Computed values

formula & symmetry & theory & n & birefringence \\
\hline
ScTiTaO$_{6}$ & P4$_{2}$nm, No. 102 & r2SCAN, of the electrons alone, at long wavelengths & 2.348 & 0.131 \\
AgScS2 & R-3m & r2SCAN, of the electrons alone & 2.816 & 0.128 \\
Nd$_{2}$TiO$_{5}$ & Pnma, No. 62 & r2SCAN, of the electrons alone, at long wavelengths & 2.053 & 0.040 \\
BiScMoO$_{6}$ & Pca2$_{1}$, No. 29 & r2SCAN, of the electrons alone, at long wavelengths & 2.330 & 0.079 \\